With r2SCAN, we obtain for an O atom (bonded to 4 Zn; 3.19 Å from the defect) at interstitial H (charge -1; as a hydroxyl; nearest metals Zn at 2.5 Å, Zn at 2.5 Å, Zn at 2.6 Å, Zn at 2.6 Å and Zn at 2.9 Å) in amorphous Ga-Zn-O with Ga:Zn = 1:5 (remark: such values missed their lab check; a learned potential made the glass; it may ionize in a larger cell; metals trap two of the electrons, and in HSE06 such forms are almost never as stable as charge +1; includes a lasting rearrangement of the glass) a ¹⁷O C_Q of -1.58 MHz and an EFG asymmetry parameter η of 0.54.
With HSE06 on r2SCAN geometries, we obtain for an O atom (bonded to 3 In and 1 Zn; 2.75 Å from the defect) at an O vacancy holding two H (charge 0; as two H on metals; the missing O was bonded to 4 In; nearest metals In at 2.1 Å, In at 2.2 Å, In at 2.5 Å, In at 2.5 Å and Ga at 3.6 Å) in non-crystalline In–Ga–Zn oxide with [In]:[Ga]:[Zn] = 3:1:2 (remark: such values missed their lab check; a learned potential made the glass) a ¹⁷O C_Q of -2.07 MHz.
Calculations on an O atom (bonded to 1 In, 1 Ga and 2 Zn at 1.89 to 2.20 Å) in amorphous In-Ga-Zn oxide (In:Ga:Zn = 5:1:6) (defect-free, quenched sample 7) with r2SCAN with semicore states (remark: such values missed their lab check; a learned potential made the glass) yield a ¹⁷O C_Q of -1.94 MHz.
With HSE06 on r2SCAN geometries, we obtain for an O atom (bonded to 2 In and 1 Zn; to 2 In and 2 Zn without the defect; 2.32 Å from the defect) at an O vacancy with one H 4.0 Å away (charge -1; as H on metal; the missing O was bonded to 2 In and 1 Ga; the metals nearest to the vacant site are Zn at 1.7 Å, In at 2.0 Å, In at 2.5 Å, Zn at 3.0 Å and Ga at 3.5 Å) in amorphous InGaZnO4 (cooled at 270 K/ps) (remark: such values missed their lab check; a learned potential made the glass; it may ionize in a larger cell; metals trap two of the electrons, and in HSE06 such forms are almost never as stable as charge +1) a ¹⁷O C_Q of 6.66 MHz.
With LAK on r2SCAN geometries, we obtain for an O atom (bonded to 1 In, 1 Ga and 2 Zn; 3.49 Å from the defect) at interstitial H (charge +1; as a hydroxyl; nearest metals Zn at 2.4 Å, Zn at 2.4 Å, Zn at 2.4 Å, Zn at 2.6 Å and In at 2.7 Å) in non-crystalline In–Ga–Zn oxide with [In]:[Ga]:[Zn] = 1:1:4 (remark: such values missed their lab check; a learned potential made the glass; includes a lasting rearrangement of the glass) a ¹⁷O C_Q of 1.15 MHz.
With HSE06 on r2SCAN geometries, we obtain for an O atom (bonded to 3 In and 1 Zn; 3.38 Å from the defect) at interstitial H (charge +1; as a hydroxyl; nearest metals Zn at 2.5 Å, In at 2.6 Å, In at 2.7 Å, In at 3.1 Å and Zn at 3.1 Å) in amorphous In-Zn-O with In:Zn = 2:1 (remark: such values missed their lab check; a learned potential made the glass; includes a lasting rearrangement of the glass) a ¹⁷O C_Q of 2.95 MHz.
Calculations on an O atom (bonded to 3 In and 1 Ga; 3.57 Å from the defect) at an O vacancy (charge 0; the missing O was bonded to 3 In and 1 Ga; nearest metals Ga at 1.6 Å, In at 2.1 Å, In at 2.6 Å, In at 2.6 Å and Ga at 3.6 Å) in amorphous In-Ga-O with In:Ga = 1:1 with r2SCAN (remark: such values missed their lab check; a learned potential made the glass) yield a ¹⁷O C_Q of -2.23 MHz and an EFG asymmetry parameter η of 0.70.
Calculations on an O atom (bonded to 1 In, 1 Ga and 2 Zn; 3.24 Å from the defect) at interstitial H (charge -1; as H on metal; nearest metals In at 1.8 Å, In at 1.9 Å, Zn at 3.0 Å, In at 3.2 Å and Ga at 3.2 Å) in non-crystalline In–Ga–Zn oxide with [In]:[Ga]:[Zn] = 3:2:1 with HSE06 on r2SCAN geometries (remark: such values missed their lab check; a learned potential made the glass; usually not the lowest form at this charge; includes a lasting rearrangement of the glass) yield a ¹⁷O C_Q of 2.35 MHz.